First-principles data

1. GeSi2O6 [C2], +1.5% shear, axes [010] and [100]: AM05 theoretical electronic band gap 4.74 eV
2. C15 CaNi2 [Fd-3m]: PBE bulk modulus B0 91 GPa
3. ZnSiN2 (zinc silicon nitride) [P2_1/c]: PET-MAD-S 1.6 (machine-learned potential) softest optical mode frequency at q = 0 (negative if unstable) 116.9 cm^-1
4. HfZrCN [P4/mmm], at 3 GPa: PET-MAD-S 1.6 (machine-learned potential) softest optical mode frequency at q = 0 (negative if unstable) 167.4 cm^-1
5. MgSnZn2O4 [P-42m], uniaxial [001] strain of -0.8%: MACE-MPA-0+D3(BJ) (machine-learned potential) strain energy Es 0.107 meV/atom, longitudinal stress in uniaxial tension (+) or compression (−) -0.323 GPa
6. KI3 (potassium triiodide) [I4/mmm]: PBEsol theoretical electronic band gap 0.00 eV
7. ScTaNb2Mn2 [Imm2], (001) in-plane biaxial strain of -2%: PBEsol average volume per atom 15.7 Å³/atom
8. InPO4 (indium phosphate) [I4_1/amd]: PBEsol reciprocal of the direction-averaged inverse hole effective mass 3.809 mₑ, isotropic shear modulus μ (Hill approximation) 62.01 GPa, Young's modulus (Voigt–Reuss–Hill average) 163.5 GPa, C11 237.6 GPa, C12 39.83 GPa
9. PtS2 (platinum disulfide) [P-3m1], (0001) in-plane biaxial strain of -1%: PBE+D3(BJ) strain energy Es 2.664 meV/atom, direction-averaged in-plane stress σip (positive for tension) -2.449 GPa
10. SiGe [P6_3mc], -4.5% equibiaxial strain in (0001), other strain components zero: PBEsol softest optical mode frequency at q = 0 (negative if unstable) 46.50 cm^-1
11. Nb6InSn [Pm-3]: PET-OMat-S (machine-learned potential) formation energy per atom -0.07 eV per atom
12. BaAl2TiO6 [P4/mmm]: r²SCAN reciprocal of the direction-averaged inverse hole effective mass 1.893 mₑ